{"formula": "sinoite (Si2N2O)", "case": "vanadium on the Si site, charge -2, spin 3/2, about C1 symmetry, nucleus: V with 1 O at 1.92 Å and 3 N at 2.04 to 2.05 Å, part of the defect and with the most spin", "xc": "DD-PBE0 on HSE06 geometries", "remark": "transition-metal guests' couplings missed their lab check; the orbital term is left out, and may be large", "isotropic hyperfine constant a_iso of vanadium-51 [MHz]": -102, "b(⁵¹V) (A_∥ = a + 2b) [MHz]": 9.14}
{"formula": "4H-SiC", "sg": "No. 186", "case": "vanadium on the Si site next to a C monovacancy, 4H polytype, charge -2, spin 1/2, on the hexagonal site of C and the quasi-cubic site of Si, about Cs symmetry, nucleus: V with 3 C at 2.12 to 2.26 Å and 3 Si at 2.49 to 2.59 Å, part of the defect and with the most spin", "xc": "DD-PBE0 on HSE06 geometries", "remark": "transition-metal guests' couplings missed their lab check; the orbital term is left out, and may be large", "isotropic hyperfine constant a_iso of vanadium-51 [MHz]": -86.3, "b(⁵¹V) (A_∥ = a + 2b) [MHz]": -71.2}